Computed values

DFT-r2SCAN gives AcAs3NPZn2 in Cm (remark: doubtful: the cell and its end members may not have kept one structure) an excess enthalpy over a mechanical mixture of I-42m AcZn2PN4 and I-42m AcZn2PAs4 of 58.34 meV/atom.
DFT-r2SCAN gives AcZn2PAsN3 in Cm (remark: doubtful: the cell and its end members may not have kept one structure) an excess enthalpy over a mechanical mixture of I-42m AcZn2PN4 and I-42m AcZn2PAs4 of 34.50 meV/atom.